DFT results

compound & space group & system & functional & remark & result \\
\hline
(000-1)-oriented 4H-SiC with its surface capped by H atoms & - & neutral O atom on C's site, simulation cell of area 0.98 nm² & r2SCAN+rVV10 & includes a rearrangement of the surface & mean length of the O atom's bonds to the host (in the top atomic layer) 1.84 Å; mean length of the O atom's bonds to the host (in the third atomic layer) 1.84 Å; mean length of the O atom's bonds to the host (in the fifth atomic layer) 1.82 Å \\
MoP & P-6m2 & freestanding [0001]-oriented nanowire, 1.56 nm in diameter,, 42-atom Mo21P21 repeat unit & PBEsol on rescaled r2SCAN geometries & functionals differ widely on its moments; its moments gain little, and may vanish with more k-points & maximum magnetic moment per atomic site 0.00 μ_B \\
divacancy formed by removing two neighbouring Te atoms from the same plane of a free-standing 2H-WTe2 monolayer & - & - & r2SCAN+rVV10+SOC & such values missed their lab check & ε(−1/−2) − E_v 0.97 eV; E_c − ε(−1/−2) -0.12 eV; position of the -1/-2 defect transition level relative to E_vac -3.62 eV \\
Rh3Ga5 & P-1 & structure optimized with r2SCAN, axes chosen so that c > b > a & r2SCAN+SOC + Boltzmann transport with a constant mean free path & the same calculation in r2SCAN missed its lab check & apparent carrier concentration from the magnitude of the mean Hall coefficient at 295 K 5.53 ×10²² cm⁻³; 295 K Hall mobility per nm of MFP 0.237 cm² V⁻¹ s⁻¹ \\
gas-phase dissociation MoO2Cl2(SMe2) → MoO2Cl2 + Me2S & - & - & ωB97M-V//ωB97X-D3(BJ) & not checked against measurements & 0 K bond dissociation energy 0.55 eV \\
the gas-phase dissociation GeHF3 → GeF3 + H & - & - & r2SCAN-D4//ωB97X-D3(BJ) & not checked against measurements & 0 K bond dissociation energy 3.46 eV \\
Al & Fm-3m & (111) cleavage through a layer of substitutional Cr on Al sites, Γ_Cr = 3.63 nm⁻² (1 per 4 primitive 2D cells), cell charge q = 0, cleaved between atomic planes spaced by 2.30 Å & r2SCAN & - & cohesive stress at a rigid separation of 0.25 Å 11.7 GPa; cohesive stress at a rigid separation of 0.45 Å 14.5 GPa; cohesive stress at a rigid separation of 0.5 Å 14.6 GPa; cohesive stress at a rigid separation of 0.65 Å 13.9 GPa; cohesive stress at a rigid separation of 0.9 Å 11.1 GPa; cohesive stress at a rigid separation of 1.4 Å 6.31 GPa \\
amorphous In-Zn oxide (In:Zn = 1:3) & - & In atom (with a share of the trapped electrons; neighbours O at 2.11, 2.24, 2.26 and 2.44 Å; nearest metal Zn at 2.74 Å; 1.89 Å from the defect) at an O vacancy (charge 0; the missing O was bonded to 1 In and 3 Zn; nearest metals Zn at 1.7 Å, In at 1.9 Å, Zn at 2.1 Å, Zn at 2.4 Å and Zn at 3.2 Å) & LAK on r2SCAN geometries & such values missed their lab check, which had only other elements; a learned potential made the glass; it may ionize in a larger cell & indium-115 quadrupolar coupling C_Q -235 MHz; quadrupolar asymmetry 0.18 \\
gas-phase reaction Nb2F10 → 2 NbF5 & - & - & PBE0-D3(BJ) & not checked against measurements & enthalpy of dissociation at 298 K 72.0 kJ mol⁻¹; entropy change on reaction at a temperature of 298 K and a pressure of 1 bar 173 J/(mol K) \\
butanal adsorbed on hydroxylated monoclinic ZrO2(-111), with 4.5 bridging OH per nm² & - & coverage 0.75 × 10¹⁴ cm⁻², molecular state & rev-vdW-DF2//r2SCAN+rVV10 & not checked against measurements; a bond of the surface opens & adsorption energy, negative when adsorption is favourable -1.20 eV \\
LuAu2 & I4/mmm & DFT-r2SCAN optimised crystal structure & PBEsol & - & v_F (Fermi-surface average) 8.33 ×10⁵ m/s \\
amorphous InGaZnO4 of low density (5.24 g/cm³) & - & Zn atom (bonded to 5 O; 3.96 Å from the defect) at interstitial H (charge -1; as H on metal; nearest metals Ga at 1.6 Å, Ga at 2.5 Å, In at 2.7 Å, Ga at 3.2 Å and Ga at 3.8 Å) & HSE06 on r2SCAN geometries & such values missed their lab check; a learned potential made the glass; usually not the lowest form at this charge & ⁶⁷Zn NMR quadrupolar coupling parameter C_Q 16.4 MHz \\
aqueous oxidation of the Si-Si bond of SiH-Si under the dimer of a nine-atom cage cut from Si(100) and capped with H (a cluster model of silicon) by HO2⁻ & - & with 3 extra water molecules treated explicitly, 1 mol L⁻¹ etchant, oxidation via a multistep mechanism & ωB97M-V/SMD//B3LYP-D4 & this method missed its lab check & gas-phase electronic contribution to ΔG‡ at 25 °C -100.1 kJ mol⁻¹; implicit solvation term in ΔG‡ (25 °C) 90.2 kJ mol⁻¹; zero-point energy contribution to the Gibbs free energy of activation at 25 °C 3.5 kJ mol⁻¹; thermal enthalpy term in the activation free energy at 25 °C 2.9 kJ mol⁻¹; −TΔS contribution to ΔG‡ at 25 °C 49.0 kJ mol⁻¹ \\
Ir & Fm-3m & free-standing 1.11 nm thick (111) film, 5 atomic layers, with 7.8 O atoms/nm² adsorbed in an ordered layer on the top face, 300 K, current along [1-21] & PBEsol + non-self-consistent spin-orbit coupling on rescaled r2SCAN geometries & not checked against measurements & ballistic conductance per unit width for a Fermi level shift of -0.2 eV 19.9 G₀/nm; ballistic conductance per unit width for a Fermi level shift of -0.1 eV 19.5 G₀/nm; ballistic conductance per unit width for a Fermi level shift of +0.1 eV 19.4 G₀/nm; ballistic conductance per unit width for a Fermi level shift of +0.2 eV 18.0 G₀/nm \\
the gas-phase dissociative electron attachment e⁻ + AlH(SiH3) → Al(SiH3)⁻ + H & - & - & PBE0-D3(BJ)//ωB97X-D3(BJ) & not checked against measurements & thermodynamic threshold (T = 0 K) 1.38 eV \\
amorphous Si3N4 film surface with NH2 and NH site densities of 4.3 and 4.3 nm⁻², respectively & - & reaction [C11H19O2]* + MoCl5 → Cl* + [C11H19O2]MoCl4 at a full inhibitor layer of 2,2,6,6-tetramethyl-3,5-heptanedione (enol) (bound by Hthd + NH2* → C11H19O2* + NH3; 1.7 per nm²), 1.16 nm² periodic slab, gas held at 10 Pa & transition-state theory on rev-vdW-DF2//r2SCAN+rVV10 & not checked against measurements; a structure isn't fully relaxed; from a constrained structure, not a true saddle; its edge-sharing tetrahedra may be unusually reactive; its electronic state is in doubt; one patch of a glass that a learned potential made; the slab has a lower form; with estimated vibrations & common logarithm of the forward reaction rate coefficient (per second, from the adsorbed state) at 400 °C -28.3 \\
free-standing (01-11) film of 6 cation layers cut from hexagonal (P-3m1) La2O3 & - & indexed on a 3.9 × 3.9 × 6.1 Å cell, 2×1 cell, with 1 × (O replaced by 2 F) on each face per 55 Å² cell & one-shot HSE06 on r2SCAN+rVV10 orbitals and geometries & not checked against measurements; the k-mesh can miss a band edge & electron affinity from the bulk CBM, averaged over both surfaces 1.16 eV \\
silicon (100) surface in the 2×1 reconstruction with one chlorine atom bonded to each dimer atom & - & C atom (bonded to 3 H and N; one of 2 alike) of intact adsorbed 1,3-dimethylimidazol-2-ylidene, surface coverage 0.85 nm⁻² & PBEsol ΔSCF on r2SCAN+rVV10 geometries & a bond of the surface opens & C 1s core ionization energy (relative to the vacuum level of the surface with no adsorbate, calibrated using one experimental peak) 291.20 eV \\
tetragonal rutile SnO2 & - & Al atom occupying a Sn lattice site adjacent to a F atom occupying an O lattice site, charge 0, atom: F with 2 Sn at 2.17 Å, 1 Al at 2.25 Å and 5 O at 2.62 to 2.80 Å, part of the defect & r2SCAN & - & F Bader charge q (ground state) -0.81 e \\
gaseous tris(dimethylamido)aluminium (Al(NMe2)3) & - & Al atom (bonded to 3 N), isolated molecule & PBEsol ΔSCF on r2SCAN+rVV10 geometries & its lab check passed, but lacked some of these elements & Al 2p3/2 binding energy shift relative to Al bonded to 3 Cl in gas-phase AlCl3 -3.85 eV \\
amorphous indium gallium oxide with an atomic In:Ga ratio of 1:1 & - & O atom (bonded to 1 In and 2 Ga at 1.84 to 2.08 Å), melt-quench model no. 1, without defects & r2SCAN with semicore states & such values missed their lab check; a learned potential made the glass & oxygen-17 quadrupolar coupling C_Q 5.57 MHz \\
anatase TiO2 with 1 Pb for Ti and 2 interstitial H in 8 formula units & - & lowest arrangement found, stress-free, space group P2, the ideal anatase cell's axes a ≤ b, single domain at 0 K and fixed strain & PBEsol & the same calculation in r2SCAN+rVV10 missed its lab check & orientationally averaged static dielectric constant 35.0; static dielectric tensor component ε_aa 37.9; static dielectric constant along b 37.9; static dielectric tensor component ε_cc 29.1 \\
vapor-phase ligand metathesis of Rh(CH2CHCH2)3 with AlCl3 giving Rh(CH2CHCH2)2Cl and Al(CH2CHCH2)Cl2 & - & - & r2SCAN-D4//ωB97X-D3(BJ) & not checked against measurements & ΔH of reaction at 298 K 89.8 kJ mol⁻¹ \\
a free-standing (101) film of 6 cation layers cut from rutile (P42/mnm) TiO2 & - & 2×1 cell, with 7 H2O taken up on each face per 50 Å² cell & PBEsol on r2SCAN+rVV10 geometries & the same calculation in r2SCAN+rVV10 missed its lab check & γ_surf (mean of both faces, relative to the crystal and free H2O at 0 K) -1.02 J/m²; reaction energy per H2O taken up by the bare film (negative if exothermic) -0.958 eV \\